Calculated properties

Task: estimate the DFT-r2SCAN result for Ca₄NAsTe (space group #63).
Answer: lattice parameter a 6.664 angstrom, lattice parameter b 15.52 angstrom and c 6.671 angstrom

Task: estimate the r2SCAN+D4 result for a neutral vacancy on the oxygen sublattice (site 2 of 2) in Sr₂CdO₃ (space group #71) (30-atom host supercell, chemical potentials taken from the elemental phases).
Answer: defect formation energy 4.99 eV

Q: What does PET-OMat-S (machine-learned potential) give for Ni₄SnGeS₈ (space group #216)?
A: The enthalpy of formation is -0.27 eV atom⁻¹.

Q: What does DFT-HSE06 give for a neutral Al-on-As antisite (site 1 of 8) in InAl3B4As8 (space group Cm) (48-atom cell, from the pure elements) (remark: doubtful: it includes the strain energy of another functional's geometry)?
A: The defect formation energy is 3.08 eV.

Task: estimate the DFT-r2SCAN result for the (010) surface of Ta10Nb3 (space group P-1) (5.4 Å film).
Answer: electron work function 3.83 eV

Task: estimate the DFT-HSE06 result for the (0001) facet of Cu₃In (space group #194) (thickness t = 4.3 Å).
Answer: calculated energy band gap 0.00 eV

Q: What does DFT-HSE06 give for a neutral vacancy on the niobium sublattice in NbPd₆Zn (space group #123) (32-atom supercell)?
A: The density of states N(E) averaged over approximately EF ± 0.4 eV is 0.555 states/eV per atom.

Task: estimate the r2SCAN+SOC result for a neutral vacancy on the sulfur sublattice (next to 2 Fe, 1 Rh and 1 S) in FeRhS₄ (space group #14) (24-atom supercell).
Answer: density of states N(E) averaged over approximately EF ± 0.4 eV 0.420 states/eV per atom

Task: estimate the WC result for Ni₄PdGa₃ (space group #123).
Answer: density of states N(E) averaged over approximately EF ± 0.4 eV 0.439 states/eV per atom

Q: What does DFT-r2SCAN give for SrBiBS4 (space group C2/m)?
A: The enthalpy of formation is -1.07 eV atom⁻¹.

Q: What does DFT-r2SCAN give for the (100) surface of BaCaPt (space group P4/nmm) (7.1 Å film)?
A: The mean distance to the closest neighbouring atom is 2.973 angstrom, the vertical distance between the film's topmost and bottommost nuclei is 5.742 angstrom and the minimum nearest-neighbour distance is 2.836 angstrom.

Q: What does DFT-HSE06 give for InGaAl₃P₅ (space group #44)?
A: The enthalpy of formation is -0.60 eV atom⁻¹.

Q: What does r2SCAN+rVV10 give for W₃ReS₇Se (space group #156)?
A: The density of states N(E) averaged over approximately EF ± 0.4 eV is 0.207 states/eV per atom.

Task: estimate the MACE-MPA-0 (machine-learned potential) result for the (110) surface of Sr2Ta2O7 (space group C2/m) (11.2 Å film).
Answer: E_surf 0.61 J m⁻²

Q: What does DFT-r2SCAN give for the (100) facet of Pd₄Au₃Al (space group #139) (thickness t = 6.1 Å)?
A: The calculated energy band gap is 0.00 eV.

Task: estimate the DFT-r2SCAN result for the (101̄1) facet of Hf₁₀Ga₆N (space group #162) (thickness t = 8.7 Å).
Answer: electron work function 3.60 eV

Q: What does PET-OMat-S (machine-learned potential) give for the (110) facet of Ag₃Al₅ (space group #123) (thickness t = 6.1 Å)?
A: The E_surf is 0.89 J m⁻².

Task: estimate the PET-MAD-S 1.6 (machine-learned potential) result for Nb substituting for Ti (site 2 of 3) in Ti3TaAl2C2 (space group P3m1) (1 in 12).
Answer: substitutional energy 0.23 eV

Task: estimate the DFT (LDA) result for the (100) facet of IrRhGe₄ (space group #141) (thickness t = 8.3 Å).
Answer: density of states N(E) averaged over approximately EF ± 0.2 eV 0.539 states/eV per atom

Task: estimate the DFT-PBEsol result for the (100) surface of MnAuZn2 (space group I-4m2) (6.0 Å film).
Answer: density of states N(E) averaged over approximately EF ± 0.2 eV 0.562 states/eV per atom and maximum local spin moment 3.854 μ_B

Task: estimate the PET-OMAD-S (machine-learned potential) result for Pt substituting for Pd in Cs2PdSb2 (space group C2/c) (1 in 6).
Answer: substitutional energy 0.12 eV

Task: estimate the DFT-PBEsol result for MoMn₂Ga (space group #225).
Answer: softest optical mode frequency at q = 0 (negative if unstable) 162.1 cm⁻¹

Task: estimate the r2SCAN+D3(BJ)-ATM result for YAgS₂ (space group #19).
Answer: enthalpy of formation -1.64 eV atom⁻¹

Task: estimate the r2SCAN0 result for a neutral vacancy on the silicon sublattice (site 5 of 6) in GeSi₅ (space group #146) (48-atom supercell).
Answer: net spin magnetisation per cell 0.000 μ_B and maximum local spin moment 0.000 μ_B

Q: What does DFT-HSE06 give for neutral hydrogen at an interstitial site in CaZn (space group #63) (24-atom supercell)?
A: The density of states N(E) averaged over approximately EF ± 0.4 eV is 0.583 states/eV per atom.

Task: estimate the PBEsol+DMFT result for FeCuAl (space group #129).
Answer: calculated energy band gap 0.00 eV

Q: What does DFT-PBEsol give for Y₅InTe₄ (space group #87)?
A: The softest optical mode frequency at q = 0 (negative if unstable) is 49.49 cm⁻¹.

Task: estimate the DFT-HSE06 result for a substitutional lanthanum impurity at the calcium site in CaPd₄P₂ (space group #136) (1/4 substitution).
Answer: substitutional energy -1.15 eV

Q: What does DFT-PBEsol give for Sc₄TiO₄Se₄ (space group #12)?
A: The density of states N(E) averaged over approximately EF ± 0.4 eV is 0.106 states/eV per atom.

Task: estimate the DFT-r2SCAN result for Ag₂MnSnS₄ (space group #82).
Answer: lattice parameter a 5.822 angstrom and c 11.14 angstrom

Task: estimate the DFT-PBEsol result for a substitutional silver impurity at the platinum site in Ru₃PtPd₂Si₃ (space group #6) (1/4 substitution).
Answer: density of states N(E) averaged over approximately EF ± 0.4 eV 0.706 states/eV per atom

Q: What does DFT-PBEsol give for MgTaRu₂ (space group #225)?
A: The enthalpy of formation is -0.29 eV atom⁻¹.